DFT (r2SCAN) predicts that monoclinic HfO2 of space group P21/c doped with Y (3.12% of cation sites) and Gd (3.12% of cation sites), compensated by vacancies on 1.56% of O sites (zero stress, one Hf30YGdO63 special quasirandom structure (SQS)) has a mean static k value at fixed strain of 17.6, a smallest principal static relative permittivity, strain-clamped of 14.8, a middle eigenvalue of the static dielectric tensor at fixed strain of 18.4 and a maximum principal value of the clamped static dielectric tensor (constant strain) of 19.7.

transition-state theory on r2SCAN+rVV10 gives the reaction MoCl5 → MoCl4* + Cl* at a full inhibitor layer of acetic acid (bound by AcOH + OH* → C2H3O2* + H2O; 3.8 per nm²), less one molecule per cell, on disordered RuO2 layer on Ru(0001), with 3.8 OH per nm² (a model of ruthenium's native oxide) (1.57 nm² cell, gas at 10 Pa) (remark: not checked against measurements; one patch of a glass that a learned potential made; the product can fall back, so it assumes a further step that takes 1 s; the reference layer relaxed to a lower form; with estimated vibrations) a log10 of the net rate per site in s⁻¹ at 250 °C, ignoring competing reactions of 0.5, a log10 of the net rate per site in s⁻¹ at 400 °C, ignoring competing reactions of -0.1 and a log10 of the net rate per site in s⁻¹ at 550 °C, ignoring competing reactions of -2.6.